{"formula": "SiO2 on (001) silicon under 1.5% in-plane biaxial compression", "case": "Si atom (bonded to 3 Si at 2.34 to 2.37 Å; 2.2 Å from the defect's centre; 3.3 Å into the Si from the interface) at a Si vacancy (charge 0; 2.1 Å into the Si from the interface) in a stack", "xc": "HSE06 ΔSCF", "remark": "atoms' shifts narrowly missed their lab check; one small model of the interface; the frozen core made Si's shifts 12% too large in test molecules", "Si 2p core-level binding-energy shift ΔEB from the average peak position inside the pristine silicon [eV]": -0.82}
{"formula": "ordered Hf0.5Zr0.5O2", "sg": "Pc", "case": "La–Y complex (La(Zr)–Y(Hf)), polar orthorhombic phase, Hf and Zr in alternate (001) planes, charge -1, spin 1/2, about C1 symmetry, nucleus: La with 8 O at 2.27 to 2.84 Å, part of the defect, 2.33 Å from the atom with the most spin", "xc": "r²SCAN on HSE06 geometries", "remark": "this charge is never the stable one", "Voronoi atomic spin population ρ [electrons]": 0.032}
{"formula": "α-cristobalite SiO2(101) with 4.9 Q3 silanols (single Si-OH) per nm²", "case": "reaction O-Mn(EtCp)* + H2O → O-Mn(OH)* + EtCpH (co-reactant's ligand exchange; following O-H* + Mn(EtCp)2 → O-Mn(EtCp)* + EtCpH; the grafted Mn is bonded to one O and one OH of the surface), 1.63 nm² slab cell", "xc": "r²SCAN+rVV10", "ΔZPE‡ (transition state minus adsorbed state) [eV]": -0.12, "ΔZPE of the transition state relative to the separated reactants [eV]": -0.03, "ΔZPE_ads before reaction [eV]": 0.09, "ZPE contribution to the overall reaction energy, with reactants and products both at infinite separation [eV]": 0.07}
{"formula": "gas-phase dissociative electron attachment e⁻ + PCl2(NHtBu) → PCl2 + NHtBu⁻", "xc": "CCSD(T)//ωB97X-D3(BJ)", "remark": "not checked against measurements", "reaction threshold energy from thermochemistry at 0 K [eV]": 2.52}
{"formula": "amorphous In-Ga-Zn oxide (In:Ga:Zn = 1:4:1)", "case": "Ga atom (bonded to 4 O; 3.65 Å from the defect) at an O vacancy (charge 0; the missing O was bonded to 1 In, 1 Ga and 2 Zn; nearest metals Zn at 1.7 Å, In at 1.7 Å, Zn at 1.8 Å, Ga at 2.4 Å and Ga at 3.6 Å)", "xc": "LAK on r²SCAN geometries", "remark": "such values missed their lab check; a learned potential made the glass", "C_Q (e²qQ/h) of ⁷¹Ga [MHz]": 24.0}
{"formula": "AlGaTe3 quintuple layer of α-In2Se3 type (Te-Ga-Te-Al-Te from the top)", "case": "centred-middle-anion AbCaB stacking, both metals sixfold, relaxed cell, referenced to the polar form with its fourfold metal below", "xc": "LDA", "remark": "not checked against measurements; rough, as the gap is nearly or fully closed; the gap closes away from the polar form, so it's sensitive to the k-mesh; the polar form is unstable", "energy difference ΔE with respect to the polar phase [meV per 5-atom cell]": -97.29}
{"formula": "Ti5Si3 (pentatitanium trisilicide)", "sg": "P63/mcm", "case": "Sb dissolved, element-rich limits at μi = μi(pure element) or where a vacancy formation energy reaches zero, other compounds neglected", "xc": "PBEsol on r²SCAN geometries", "remark": "not checked against measurements", "equilibrium activation energy for diffusion by the interstitial mechanism, relative to its most stable site (Ti-rich limit) [eV]": 4.64, "equilibrium activation energy for diffusion by the interstitial mechanism, relative to its most stable site (Si-rich limit) [eV]": 3.03}
{"formula": "the reaction SiH3CH3* → CH3* + SiH3* on Si-terminated NiSi2(111) precovered with 5.2 CH3 per nm²", "case": "1.15 nm² cell", "xc": "harmonic transition-state theory on optB88-vdW//rev-vdW-DF2", "remark": "the same calculation in rev-vdW-DF2 missed its lab check on clean surfaces' barriers", "log10 of the forward rate coefficient in s⁻¹ at 200 °C": -8.8, "log10 of the forward rate coefficient in s⁻¹ at 300 °C": -5.3, "log10 of the forward rate coefficient in s⁻¹ at 400 °C": -2.9, "log10 of the reverse rate coefficient in s⁻¹ per surface site at 300 °C, for unit coverages of the reacting species": -6.9, "log10 of the probability of reaction per impinging gas molecule at 300 °C, provided the layer does not block it": -17.2}
{"formula": "InGaZnO4 (amorphous, quench rate = 270 K/ps)", "case": "Zn atom (bonded to 3 O; to 4 O without the defect; 1.91 Å from the defect) at an O vacancy with one H 4.6 Å away (charge +1; as H on metal; the missing O was bonded to 1 In and 3 Zn; the metals nearest to the vacant site are Zn at 1.9 Å, Zn at 2.3 Å, In at 2.6 Å, Zn at 2.9 Å and Ga at 3.2 Å)", "xc": "r2SCAN", "remark": "not checked against measurements; a learned potential made the glass; includes a lasting rearrangement of the glass; without the cell's charged background, about 0.2 eV higher per unit of positive charge; with the core hole its sign may differ", "Zn 1s BE shift (initial state only) vs. mean Zn BE of the defect-free film [eV]": 0.54, "initial-state Zn 1s core-level shift (CLS) from the same atom's binding energy in the pristine structure [eV]": 0.73}
{"formula": "(-111)-oriented monoclinic ZrO2 after surface hydroxylation (4.5 × 10¹⁴ OH/cm² in bridging sites)", "case": "surface O atom (bonded to Zr, and to S of the adsorbate; accepting an H bond from Cl; 0.4 Å above the adsorbate-free surface's top heavy atom) beside reacted SOCl2 (split into OS (on O and Zr), HCl (with H from the slab, on Zr) and Cl (on Zr)), surface coverage 0.75 nm⁻²", "xc": "HSE06 ΔSCF on r²SCAN+rVV10 geometries", "remark": "its lab check passed, but had no case like this; other products may be lower", "O 1s BE (vs. E_vac of the adsorbate-free surface, one-point calibration to experiment) [eV]": 536.66, "oxygen 1s core-electron binding energy shift (ΔCEBE) from the same level in the substrate [eV]": 2.02}
{"formula": "4H-silicon carbide", "case": "F–Si complex (F(C)–Si(C)), 4H polytype, charge +1, on the C site with 4 Si at 1.89 Å, atom: Si with 4 Si at 2.17 to 2.21 Å, part of the defect", "xc": "HSE06 ΔSCF on r²SCAN geometries", "remark": "such values missed their lab check; the frozen core may make Si's shifts 10 to 20% too large", "Si 2p XPS chemical shift vs. the mean of all silicon sites in the defect-free crystal [eV]": -2.37}
{"formula": "cubic calcium fluoride", "case": "vacancy-assisted diffusion of substitutional Ti on Ca sites, path: the lowest for long-range travel, charge 0", "xc": "r2SCAN", "remark": "not checked against measurements", "migration barrier [eV]": 1.74}
{"formula": "calcium-doped wurtzite ZnO (25% of cation sites)", "case": "(0001) film, in-plane biaxial strain -1%, a single quasi-random Zn36Ca12O48 configuration, best (lowest) unconstrained path found for reversing P in 48 f.u.", "xc": "r²SCAN+rVV10", "average volume per cation in the transition-state structure [Å3]": 26.04, "c/a ratio at the transition state": 1.618, "calculated VBM–CBM gap (at the transition state) [eV]": 1.86}
{"formula": "reactant complex of the gas-phase ligand exchange Ta((CH3)3CN)(N(CH3)2)3 + SiH2Cl2 → TaH((CH3)3CN)(N(CH3)2)2 + SiHCl2N(CH3)2", "case": "spin multiplicity 1", "xc": "PBE0-D3(BJ)//ωB97X-D3(BJ)", "remark": "not checked against measurements", "relative enthalpy at 298 K (vs. separated reactants) [kJ mol⁻¹]": -38.7}
{"formula": "Rh(111) (clean)", "case": "loss peak (mostly the Si-H stretch of SiH bonded to Cl and two Rh) in the infrared difference spectrum (after less before, reacting groups only, field normal to the surface, 20 cm-1 line width) of the step SiH2Cl* → SiH2* + Cl* (earlier: SiH2Cl2 dissociates at its bond to Cl), lateral cell size 1.0 nm²", "xc": "r²SCAN+rVV10", "remark": "not checked against measurements; the product may have lower forms", "IR int. loss (normalized per cell, height-matched single line) [km/mol]": 23}
{"formula": "gallium zinc oxide (amorphous, 5 Ga per 1 Zn)", "case": "Ga atom (with a share of the trapped electrons; neighbours O at 1.91, 1.91 and 2.05 Å; nearest metal Ga at 2.47 Å; 2.55 Å from the defect) at interstitial H (charge -1; as a hydroxyl; nearest metals Ga at 2.3 Å, Zn at 2.4 Å, Ga at 2.6 Å, Ga at 3.1 Å and Zn at 3.2 Å)", "xc": "LAK ΔSCF on r²SCAN geometries", "remark": "not checked against measurements; a learned potential made the glass; metals trap two of the electrons; without the cell's charged background, about 0.2 eV higher per unit of positive charge", "Ga 2p core-level binding energy shift relative to the Ga average in the defect-free film [eV]": -0.41}
{"formula": "Al2O3 on (0001)-oriented Al0.25Ga0.75N", "case": "O atom (bonded to 3 Al at 1.78 to 1.90 Å; 2.3 Å from the defect's centre; 3.3 Å into the amorphous Al2O3 from the interface at the N face (000-1) of Al0.25Ga0.75N) at an O vacancy (charge 0; 1.7 Å into the amorphous Al2O3 from the interface at the N face (000-1) of Al0.25Ga0.75N) in a stack", "xc": "PBEsol ΔSCF on HSE06 geometries", "remark": "atoms' shifts narrowly missed their lab check; one small model of the interface; the glass has partly ordered; atoms move off their sites; a bond of the stack has broken", "EB − ⟨EB⟩ for O 1s (average taken inside the amorphous Al2O3 without the defect) [eV]": 0.34, "initial-state contribution to the O 1s core-level shift relative to the mean line position inside defect-free amorphous Al2O3 [eV]": 0.34, "core-hole screening part of the oxygen 1s XPS peak shift from the mean position inside the defect-free amorphous Al2O3 layer [eV]": 0.00}
{"formula": "cleavage of HCHO* into CH2* and O* on the (0001) face of ruthenium predosed with 3.1 Me-amd per square nanometre", "case": "1.59 nm² cell, Me-amd: N,N'-dimethylacetamidinate", "xc": "rev-vdW-DF2", "remark": "this method missed its lab check on clean surfaces' barriers; any barrier to entering the layer is left out", "energy of the activated complex relative to the reactant in the gas phase [eV]": -0.31}
{"formula": "reaction Hf(CH3)(Cp)* → Hf(CH3)* + (Cp)* on Hf/N-terminated HfN(100)", "xc": "rev-vdW-DF2", "remark": "this method missed its lab check; DFT didn't follow the whole path", "reaction barrier measured from the adsorbed reactant [eV]": 1.56}
{"formula": "ordered Sc0.125Al0.875N", "sg": "Cm", "case": "P interstitial (P(i)), ordered alloy", "xc": "HSE06", "remark": "a lower state may be missing; the host's gap may be too narrow; this method missed its lab check", "ε(0/3+) − Ev [eV]": 2.39, "Ec − ε(0/3+) [eV]": 2.96}
{"formula": "(10-14) facet of MgCl2", "case": "reaction Mg* + CNCH3(g) → Mg(CNCH3)* at a top Mg atom (originally bonded to 5 Cl), lateral cell area of 1.56 nm²", "xc": "RPBE//r²SCAN+rVV10", "remark": "not checked against measurements", "ligand uptake energy (negative = exothermic) [eV]": -0.53}
{"formula": "gas-phase ligand-exchange reaction RhCl(PF3)2 + SiH(CH3)3 → RhH(PF3)2 + SiCl(CH3)3", "xc": "transition-state theory with Eckart tunneling on ωB97M-V//ωB97X-D3(BJ)", "remark": "not checked against measurements; one step's saddle wasn't found in DFT; overstated, as the saddle lies below the reactants", "log₁₀ reaction probability per collision (100 °C, high-pressure limit)": 0.0, "log₁₀ reaction probability per collision (200 °C, high-pressure limit)": -0.1, "log₁₀ reaction probability per collision (300 °C, high-pressure limit)": -0.7, "log₁₀ reaction probability per collision (400 °C, high-pressure limit)": -1.5}
{"formula": "amorphous In-Ga-Zn oxide (In:Ga:Zn = 1:2:1)", "case": "In atom (bonded to 5 O; to 6 O without the defect; 2.20 Å from the defect) at an O vacancy holding two H (charge +2; as one H on metal and a hydroxyl; the missing O was bonded to 2 In, 1 Ga and 1 Zn; nearest metals Zn at 2.0 Å, In at 2.2 Å, In at 2.3 Å, Ga at 2.5 Å and In at 3.4 Å)", "xc": "r2SCAN", "remark": "such values missed their lab check, which had only other elements; a learned potential made the glass", "¹¹⁵In nuclear quadrupole coupling constant (C_Q) [MHz]": 220, "quadrupole asymmetry parameter η": 0.83}
{"formula": "protonolysis reaction WCl5(g) + PH3(g) → W(PH2)Cl4(g) + HCl(g)", "xc": "PW6B95-D3(BJ)//ωB97X-D3(BJ)", "remark": "the same calculation in ωB97M-V missed its lab check on transition metals' reaction enthalpies; strong spin-orbit coupling is left out", "ΔrH(298 K) [kJ mol⁻¹]": 30.6}
{"formula": "individual Ge atom on the (0001) surface of Zn", "xc": "transition-state theory on r²SCAN+rVV10", "remark": "this method missed its lab check on barriers; only a scale, as the barrier is under 3 kT", "single-path hopping rate in the most favourable direction at 250 °C [s⁻¹]": 2.1e+11, "single-path hopping rate in the most favourable direction at 400 °C [s⁻¹]": 3.7e+11}
{"formula": "ZrC (zirconium carbide)", "sg": "Fm-3m", "case": "Bi dissolved, element-rich limits at μi = μi(pure element) or where a vacancy formation energy reaches zero, other compounds neglected", "xc": "RPBE on r²SCAN geometries", "remark": "the same calculation in r2SCAN missed its lab check", "equilibrium activation energy Q for diffusion via C vacancies in the Zr-rich limit, measured from its lowest-energy site [eV]": 3.08, "equilibrium activation energy for diffusion by the C vacancy mechanism, relative to its most stable site (C-rich limit) [eV]": 4.95}
{"formula": "the reaction SiCl2I* → SiClI* + Cl* on Ni/Si-terminated NiSi(010) (axes b < a < c)", "xc": "harmonic transition-state theory on optB88-vdW//rev-vdW-DF2", "remark": "the same calculation in rev-vdW-DF2 missed its lab check on barriers", "log10 of the forward rate coefficient in s⁻¹ at 200 °C": 10.5, "log10 of the forward rate coefficient in s⁻¹ at 300 °C": 10.9, "log10 of the forward rate coefficient in s⁻¹ at 400 °C": 11.2, "log10 of the reverse rate coefficient in s⁻¹ per surface site at 300 °C, for unit coverages of the reacting species": 4.4}
{"formula": "P atom occupying an Ta site in amorphous Ir45Ta55", "case": "sample mean, one value per site", "xc": "RPBE on r²SCAN geometries", "remark": "not checked against measurements; a learned potential made the glass; some hops end in hardly any well; only 2 sites gave a value; sites were chosen for an easy hop of the host's atom", "vacancy-mediated migration barrier into an adjacent Ta vacancy [eV]": 0.65}
{"formula": "reaction 2 MoOCl4(g) + 2 SiH3CH3(g) → MoSi2(s) + MoO2Cl2(g) + 3 Cl2(g) + 3 H2(g) + 2 CH3(g)", "xc": "ωB97M(2) with measured sublimation enthalpies and rev-vdW-DF2's formation energy of the solid", "remark": "the same calculation in ωB97M-V missed its lab check", "ΔH_298K for the reaction [eV]": 7.89}
{"formula": "indium zinc oxide (amorphous, 5 In per 1 Zn)", "case": "In atom (bonded to 5 O at 2.00 to 2.29 Å), undefected host, quenched structure no. 5", "xc": "HSE06 on r²SCAN geometries", "remark": "such values missed their lab check, which had only other elements; a learned potential made the glass", "¹¹⁵In nuclear quadrupole coupling constant (C_Q) [MHz]": -331}
{"formula": "gaseous P(SMe)3⁺", "case": "doublet, cation of: tris(methanethiolato)phosphine", "xc": "ωB97X-D3(BJ)", "Hirshfeld partial charge on phosphorus [e]": 0.24, "Hirshfeld charge on each methanethiolato ligand [e]": 0.25, "P Hirshfeld spin population": 0.42, "Hirshfeld spin population on each methanethiolato ligand": 0.19}
{"formula": "alpha-aluminum oxide", "case": "P interstitial (P(i)), defect charge -1, concentration 1e20 cm⁻³, carrier-phonon scattering not included", "xc": "HSE06 (partly with r²SCAN force constants) + T-matrix and Boltzmann transport", "remark": "the same calculation in r2SCAN missed its lab check on dopants that give free carriers; the defect's scattering is probably a little low", "lattice thermal conductivity perpendicular to the c axis at room temperature [W/m·K]": 23.0, "κL ∥ c at room temperature [W/m·K]": 23.8}